compound  symmetry  case  method  remark  result
GeNi₃Si₂Ti₃  P6̄2m  at 12 GPa  SCAN  -  density of states within about 0.2 eV of the Fermi level 0.527 states/eV per atom
Fe3Ni3AlSb  Amm2  +0.75% biaxial strain in the (001) plane  AM05  -  magnetic moment 0.81 μB/atom
ordered InTe₀.₅Se₀.₅  -  two-dimensional (2D) nanosheet  DFT-LDA  doubtful  electron affinity 4.33 eV
Pt4S3Se5  P3m1  P3m1 order with 25% unlike pairs  r²SCAN+D3(BJ)  doubtful: the gap is so narrow that the bands may be crossed or inverted  calculated smallest direct gap 0.599 eV